Cd2InAl3O8 (Cm, no. 8) by r2SCAN (remark: doubtful: it includes the strain energy of another functional's geometry) => formation energy -2.36 eV per atom
NbWMoSi6 (Fmm2, no. 42) by MACE-MPA-0 (machine-learned potential) => atomic volume 13.8 Å³/atom
In2Al2PBi3 (Pmm2), +2.4% biaxial strain in the (010) plane, other dimensions held by PBEsol => mean distance to the closest neighbouring atom 2.659 Å, distance from bismuth to the closest atom in its first coordination shell 2.786 Å, longest center-to-vertex distance in the Bi coordination polyhedron 2.918 Å
Cu2ZnTiS4 (I-4, no. 82) by PBEsol => atomic volume 18.4 Å³/atom
Sr2TaSnO6 (P4/mmm, no. 123), P = 3 GPa by LAK (remark: doubtful) => N(E) within ~0.2 eV of EF 0.146 states/eV per atom
Al3SbAs2 (P3m1, no. 156) by MACE-MPA-0 (machine-learned potential) => atomic volume 25.2 Å³/atom
C15 CaPd2 (Fd-3m, no. 227) by r2SCAN => N(E) within ~0.2 eV of EF 0.506 states/eV per atom, arithmetic mean of the Voigt and Reuss shear moduli 40.01 GPa, Hill-averaged Young's modulus 106.5 GPa, elastic constant C11 144.1 GPa, elastic constant C12 85.00 GPa, elastic constant C44 49.02 GPa
LiMg2 (P6_3/mmc, no. 194), uniaxial [0001] strain of -1% by MEAM (force field) => strain energy per atom 0.253 meV/atom, uniaxial stress σ (positive in tension) -0.365 GPa
ZrVSi2 (Pmc2_1, no. 26) by PBEsol => atomic volume 15.2 Å³/atom
KV2MoO8 (C2/m) by PBE+U => formation energy -2.28 eV per atom
ordered GaP0.5As0.5 (Pmn2_1, no. 31), +1% (001) biaxial strain by PBEsol (remark: without LO-TO splitting) => maximum zone-center phonon frequency (no LO-TO splitting) 358 cm⁻¹
Fe3NiO4 (Pmmm), -2% biaxial strain in the (001) plane by LDA (remark: doubtful) => total magnetic moment per atom 1.67 Bohr magnetons per atom
YIrC2 (Amm2, no. 38) by r2SCAN => atomic volume 13.6 Å³/atom
ZnS (P6_3mc, no. 186), +2% (0001) biaxial strain by PBEsol => hole eff. mass (directional harmonic avg.) 0.369 m_e, strain energy per atom 6.803 meV/atom, ⟨σ∥⟩ (tension positive) 2.994 GPa [expt.: unstrained ZnS (phase not stated): hole mass 0.58 m_e (300 K, zincblende and wurtzite not distinguished)]
MoSTe (P3m1, no. 156), +1% (0001) biaxial strain, out-of-plane dimension fixed by PBE+D3(BJ) => mean distance to the closest neighbouring atom 2.546 Å, distance from sulfur to the closest atom in its first coordination shell 2.422 Å, longest center-to-vertex distance in the S coordination polyhedron 2.447 Å
Rb2TaNbO6 (Fm-3m, no. 225) by rSCAN => calculated Eg^dir 2.067 eV
Sc3GaAl2N6 (Amm2) by r2SCAN => longest center-to-vertex distance in the Sc coordination polyhedron 2.217 Å
Ga2SiTe (P3m1), +2% biaxial strain in the (0001) plane by PET-OMat-S+D3(BJ) (machine-learned potential) (remark: without LO-TO splitting) => maximum zone-center phonon frequency (no LO-TO splitting) 344 cm⁻¹
ordered RbCl0.8I0.2 (P4/mmm, no. 123), at the lattice parameters of Cs5Cl4I by PBE0@PBE => calculated energy band gap 5.16 eV
chalcopyrite MgGeAs2, at the lattice parameters of MgSiAs2 by WC => B0 72 GPa
TiSnS2Se2, free-standing 2D crystal by PET-OMat-S (machine-learned potential) => lowest zone-center optical phonon frequency (negative if imaginary) -110.4 cm⁻¹
SrHgO2 (Pnma, no. 62) by r2SCAN => formation energy -1.70 eV per atom
Ge2Sb2S5, free-standing 2D crystal by r2SCAN => electron affinity (EA) 4.78 eV
Ga2SeTe2 (R-3m, no. 166) by LDA => N(E) within ~0.2 eV of EF 0.396 states/eV per atom